r2SCAN+rVV10 predicts that the ordered SiTe0.5S1.5(011) surface in P2221, No. 17 has a γ_surf of 0.59 J/m2. DFT (r2SCAN) predicts that BaFe2N2 in Ibam, No. 72 has a largest local moment of 2.54 μ_B and a volume magnetization μ0M of 0.00 T. full matrix elements in PBEsol, on HSE06's bands gives Cu2Al2Te3Se in C2, No. 5 a μe from full e–ph matrix elements of 1200 cm²/(V s). r2SCAN, quasi-harmonic to first order gives HfTa3O6 in R-3, No. 148 a mean linear thermal expansion coefficient at 300 K from r2SCAN of 3.4 ppm/K, a mean αL (r²SCAN, 300–1000 K) of 4.3 ppm/K, a mode-averaged Grüneisen parameter at 300 K calculated with the r²SCAN functional of 0.68 and a r2SCAN thermal pressure coefficient at 300 K of 1.57 MPa/K.